RbMgAlH6 (#74); DFT-r2SCAN; hole mass (along c): 0.64 m_e; hole mass (along a): 1.5 m_e; hole mass (along b): 1.6 m_e
Pd14CuSn (#38); DFT-r2SCAN; electrons per atom (filled shells, Sn 5p): 2.5; band centre from the Fermi level (filled shells, Sn 5p): -4.35 eV
Fe4OF6 (#137); r²SCAN+U; nearest neighbours (Fe–O): 2.03 Å; nearest neighbours (Fe–F): 2.12 Å
C4S6 (#14); r²SCAN + spin-orbit coupling; valence spin splitting: 0.00 meV; valence spin splitting coefficient α: 0.00 eV Å; conduction spin splitting: 0.00 meV; conduction spin splitting coefficient α: 0.00 eV Å
La2Mg4FeRh (#38); DFT-r2SCAN; resistivity times mean free path along worst axis: 78.3 ×10⁻¹⁶ Ω m²
CaPt2Zn3 (P6/mmm); DFT-r2SCAN; permittivity at 633 nm (ε1): -12; permittivity at 633 nm (ε2): 11
Rb2Sr(SeO3)2 (#166); DFT-r2SCAN; field gradient Vzz (Rb): 0.77 ×10²¹ V/m²; field gradient's asymmetry (Rb): 0.00; quadrupole coupling size (Rb): 2.48 MHz; highest NQR line (Rb): 1.24 MHz; field gradient Vzz (Sr): -4.88 ×10²¹ V/m²; field gradient's asymmetry (Sr): 0.00
LuRuO4 (#14); DFT-HSE06; calculated band gap: 1.90 eV
Na3Sr2NpO6 (C2/m); r²SCAN shifted to the HSE06 gap; refractive index at 589 nm (nearly perpendicular to the ab plane): 1.77; refractive index at 589 nm (at 5° from a): 1.83; refractive index at 589 nm (along b): 1.84
CsSrAsS4 (#11); r²SCAN+rVV10; nearest neighbours (As–S): 2.16 Å; nearest neighbours (Sr–S): 3.01 Å; nearest neighbours (Cs–S): 3.52 Å
La3Zn4In7 (#12); DFT-r2SCAN; mean Bader basin volume (La): 24.5 Å³; mean Bader basin volume (Zn): 19.9 Å³; mean Bader basin volume (In): 25.9 Å³
LuCrOS2 (#12); r²SCAN shifted to the HSE06 gap; refractive index at 589 nm (at 41° from a): 2.94; refractive index at 589 nm (at 42° from c): 3.16; refractive index at 589 nm (along b): 3.43
YGaAl (#62); DFT-r2SCAN; nearest neighbours (Ga–Al): 2.58 Å; nearest neighbours (Y–Ga): 3.04 Å
Cu4SbP10 (#160); DFT-r2SCAN; permittivity at 633 nm (ε1): 11; permittivity at 633 nm (ε2): 12
CeAm2Po3 (Immm); r²SCAN+rVV10; volume: 35.6 Å³/atom
Ag2AuGa (#123); DFT-r2SCAN; mean Bader charge (Ag): 0.05 e; mean Bader charge (Au): -0.55 e; mean Bader charge (Ga): 0.45 e